DFT results

[r²SCAN+rVV10] Wulff shape of antipolar orthorhombic (Pbca) Hf0.5Zr0.5O2, long axis a, bare, built from the faces (001), (010), (011), (100), (201), (210), (211) (remark: not checked against measurements): area share of the (210) faces = 0.0 %